Within transition-state theory on HSE06-D3(BJ)//r2SCAN+rVV10 with a CCSD(T) cluster correction, the etch step (*O)3SiBr + HF(g) → (*O)3SiF + HBr(g) (HF replacing Br) on α-cristobalite SiO2(101) at a single-silanol coverage of 4.9 groups/nm² (lateral cell size: 1.63 nm²) (remark: r2SCAN+rVV10 missed its lab check on barriers) is found to have a log10 of the rate constant of crossing the barrier in s⁻¹ (from the adsorbed state, 25 °C) of -18.4, a log10 of the rate constant of crossing the barrier in s⁻¹ (from the adsorbed state, 250 °C) of -5.2 and a log10 of the rate constant of crossing the barrier in s⁻¹ (from the adsorbed state, 600 °C) of 1.8. The etch step (*Ge)2(*GeCl)GeCl + HF(g) → (*Ge)2GeClF + *GeHCl (HF breaking the Ge-Ge dimer bond) on (2×1)-reconstructed Ge(100) surface with each dimer atom capped by a single Cl (lateral cell size: 1.28 nm²) was studied in transition-state theory on HSE06-D3(BJ)//r2SCAN+rVV10 with a ωB97M-V cluster correction (remark: r2SCAN+rVV10 missed its lab check on barriers), where its log10 of the rate constant of crossing the barrier in s⁻¹ (from the adsorbed state, 25 °C) equals -14.3 and its log10 of the rate constant of crossing the barrier in s⁻¹ (from the adsorbed state, 250 °C) equals -2.8.